First-principles data

MACE-MPA-0 (machine-learned potential) gives the (010) surface of Ba3Au4Cu2 (C2/m) (4.6 Å film) a surface energy γ of 0.59 J/m². optB88-vdW predicts that Mo2W2Cr9 (R3m, #160) has a DOS within ~0.4 eV of E_F of 1.188 states/eV per atom. r2SCAN meta-GGA predicts that the (010) surface of Ca3Pt4Ga2 (C2/m) (4.2 Å film) has a surface energy γ of 1.04 J/m². GGA-PBEsol predicts that U2MoWB8 (Amm2, #38) has an E_f of -0.53 eV atom⁻¹.